Simulation summary

* Au3CuSn4 (space group P-3m1, trigonal), In_Sn center (next to 3 Au and 3 Cu), 1-in-16 replacement: DFT (r2SCAN) average DOS within approximately ±0.4 eV of the Fermi level 0.290 states/eV per atom
* GeSi4C (space group P3m1, trigonal): DFT-PBE average DOS within approximately ±0.4 eV of the Fermi level 0.104 states/eV per atom